Computed values

the gas-phase dissociative electron attachment e⁻ + Ni(CO)3(CNMe) → Ni(CO)3⁻ + CNMe (CNMe: methyl isocyanide) was studied in ωB97M-V//ωB97X-D3(BJ) (remark: not checked against measurements; the double hybrid and the other functionals disagree), where its thermochemical threshold energy at 0 K equals 0.21 eV.
gaseous Ni(CO)(PMe3) (name: carbonyl(trimethylphosphine)nickel) was studied in ωB97M-V without VV10//ωB97X-D3(BJ), where its dipole moment equals 5.41 D.
Within r²SCAN+rVV10, CoCp(CO)2 adsorbed on fluorinated monoclinic HfO2(-111), with 18.3 F per nm² (coverage 0.76 per nm², intact) (remark: the surface is metastable, as it has a lower form; a bond of the surface opens) is found to have a shortest bond from adsorbate O to surface Hf of 2.32 Å, a largest change in Co-C bond length on adsorption of -0.046 Å, a largest change in C-C bond length on adsorption of 0.040 Å and a largest change in C-O bond length on adsorption of 0.030 Å.
Within DFT (r2SCAN), substitutional F on the O site in amorphous In-Zn-O (In:Zn = 1:5) (mean over sites, Fermi level at the conduction band minimum, against ½F2 and ½O2) (remark: a learned potential made the glass; not checked against measurements; some of its traps are shallow in r2SCAN, and may ionise in a larger cell) is found to have a formation energy (charge -1) of 0.88 eV.
The F_O–Ge_Zr pair in monoclinic ZrO2 (#14) (charge -1, on the O site with 3 Zr at 2.05 to 2.16 Å, atom: Zr with 6 O at 2.05 to 2.25 Å and 1 F at 2.21 Å, 2.2 Å from the defect) was studied in r²SCAN ΔSCF (remark: such values missed their lab check, which had only other elements), where its core-level Zr 3d binding-energy shift (relative to the perfect crystal) equals -0.12 eV, its initial-state part of the Zr 3d shift (relative to the perfect crystal) equals -0.08 eV and its final-state (screening) part of the Zr 3d shift (relative to the perfect crystal) equals -0.04 eV.
Within hybrid DFT (HSE06), a single F-for-O substitution in an amorphous oxide with cation composition In:Ga:Zn = 1:2:1 (at an O site originally bonded to Ga at 1.84 Å, Ga at 1.93 Å, In at 2.10 Å, Zn at 2.30 Å) (remark: a learned potential made the glass; not checked against measurements; one site in one model) is found to have a transition level below conduction band (+1/-1) of -0.31 eV.
the gas-phase reaction GaMe2(NMe2) → GaHMe2 + MeN=CH2 was studied in CCSD(T)//PBE0-D3(BJ) (remark: not checked against measurements), where its reaction enthalpy at 298 K equals 146.2 kJ/mol.
Within DFT (PBEsol), Cd on In's site in zinc-blende InP (F-43m) (charge -1) is found to have an on-site force constant of Cd (in any direction) of 6.2 eV/Å².
Within ωB97M-V//ωB97X-D3(BJ), the gas-phase dissociation Rh(C5Me5)(CO) → Rh(C5Me5) + CO (remark: not checked against measurements; far from the other functionals; a ground state's spin is unsure) is found to have a bond dissociation energy at 0 K of 1.86 eV.
A Ga atom (bonded to 5 O at 1.83 to 2.17 Å) in a-GaZnO (Ga:Zn = 2:1) (defect-free, quenched sample 2) was studied in r²SCAN with semicore states (remark: such values missed their lab check; a learned potential made the glass), where its quadrupole coupling C_Q of ⁷¹Ga equals -22.3 MHz.
Within HSE06 on r²SCAN geometries, an In atom (bonded to 6 O at 2.07 to 2.38 Å) in amorphous In-Ga-Zn oxide (In:Ga:Zn = 4:1:1) (defect-free, quenched sample 3) (remark: such values missed their lab check, which had only other elements; a learned potential made the glass) is found to have a quadrupole coupling C_Q of ¹¹⁵In of 214 MHz.
an extra Ag atom in amorphous Ti35Al15N50 (relaxed from the largest voids, mean over sites) was studied in DFT (r2SCAN) (remark: a learned potential made the glass), where its Bader charge of Ag (at rest) equals -0.11 e, its Bader volume of Ag (at rest) equals 18.8 Å³, its magnetic moment of Ag (at rest) equals 0.0 μB and its distance from Ag to its nearest atom (at rest) equals 2.29 Å.